Computed values

- ZrTi4N5 (Immm, #71): GGA-PBEsol V/N 9.9 Å³ per atom